Calculated properties

crystal  space group  method  N(E) within ~0.2 eV of E_F [states/eV per atom]
Mo3Ni2Al4  C222  DFT-LDA  0.774